DFT results

monoclinic RhPtCa2Si2 (P2_1/m), (2,2) superlattice by DFT (PBEsol) => ΔH_f -0.85 eV/atom
NbVSe4 (R3m), 1 + 1 superlattice by r2SCAN+D3(BJ) => ΔH_f -0.89 eV/atom
monoclinic CaSb2O4 (C2/m) by DFT (r2SCAN) (remark: doubtful: it includes the strain energy of another functional's geometry) => ΔH_f -1.95 eV/atom
triclinic KRbH2S2O6 (P1), (1,1) superlattice by revTPSS (remark: doubtful: it includes the strain energy of another functional's geometry) => ΔH_f -1.35 eV/atom
orthorhombic AgPtIr2Mo4 (Pmm2) by rSCAN (remark: doubtful: it includes the strain energy of another functional's geometry) => ΔH_f -0.12 eV/atom
hexagonal CuSrP (P-6m2) by DFT (PBEsol) => ΔH_f -0.84 eV/atom
orthorhombic NbTaNaLiSe6 (Amm2), (2,2) superlattice by DFT (r2SCAN) => ΔH_f -0.85 eV/atom
orthorhombic AlAuPt (Cmme), (2,2) superlattice by DFT (r2SCAN) => ΔH_f -0.58 eV/atom
orthorhombic GaHg3Sr4 (Pmm2) by DFT (PBEsol) => ΔH_f -0.50 eV/atom
Ta6AlGa (C2/m), 2 + 2 superlattice by DFT (PBEsol) => ΔH_f -0.15 eV/atom
Zr2Mn2Co2SnPb (P-4m2), 1 + 1 superlattice by DFT (r2SCAN) (remark: not the ground state; doubtful: the cells may be in different spin or electronic states, so their differences needn't come from the stated change) => ΔH_f -0.09 eV/atom
orthorhombic Ru2Pt5Pd5 (Pmmm), (1,1) superlattice by GAM => ΔH_f 0.09 eV/atom
Pd2CuNiIn4Bi2 (P3m1), 2 + 2 superlattice by DFT (PBEsol) => ΔH_f -0.15 eV/atom
orthorhombic NiCoMn2 (Cmmm) by DFT (PBEsol) => ΔH_f 0.04 eV/atom
SrAsH (R3m) by DFT (PBEsol) => ΔH_f -0.73 eV/atom
cubic AgYLi2 (F-43m) by DFT (PBEsol) => ΔH_f -0.05 eV/atom
tetragonal NiCoIr2 (I-4m2) by MS1 (remark: doubtful: it includes the strain energy of another functional's geometry) => ΔH_f 0.03 eV/atom
hexagonal Pb2Co3Ba (P6/mmm) by PET-OMat-S (machine-learned potential) => ΔH_f 0.34 eV/atom
tetragonal Ga2Ru2Cr (I4/mmm) by DFT (PBEsol) => ΔH_f -0.12 eV/atom
tetragonal ZnHf2 (I4/mmm) by hybrid DFT (HSE06) => ΔH_f -0.19 eV/atom
MgPb2SnSe2S2 (Cm), 1 + 1 superlattice by MACE-MPA-0 (machine-learned potential) => ΔH_f -0.68 eV/atom
rhombohedral Pd8PtBa3 (R-3m) by MS1 (remark: doubtful: it includes the strain energy of another functional's geometry) => ΔH_f -0.49 eV/atom
orthorhombic W3V (Immm) by RPA@r2SCAN => ΔH_f -0.06 eV/atom
orthorhombic Pt3Zn3Ta2 (Pmm2), (1,1) superlattice by DFT (PBEsol) => ΔH_f -0.35 eV/atom
cubic InRu2Ta (Fm-3m) by DFT (r2SCAN) => ΔH_f -0.43 eV/atom
orthorhombic Al2Pt2Rh (Cmmm) by PET-OMat-S (machine-learned potential) => ΔH_f -0.90 eV/atom
trigonal Co2TiAsP (P3m1), (1,1) superlattice by hybrid DFT (HSE06) (remark: doubtful: it includes the strain energy of another functional's geometry) => ΔH_f -0.46 eV/atom
LaRhPdSbAs (P4/nmm) by DFT (PBEsol) => ΔH_f -1.00 eV/atom
tetragonal Ag2BaSb2 (I4/mmm) by DFT (PBEsol) => ΔH_f -0.49 eV/atom
orthorhombic HgGeS (Pmmn) by DFT (PBEsol) => ΔH_f -0.16 eV/atom
monoclinic Zr4SeS (C2/m) by DFT (PBEsol) => ΔH_f -1.04 eV/atom
L12 TiPt3 (Pm-3m) by DFT (r2SCAN) => ΔH_f -0.92 eV/atom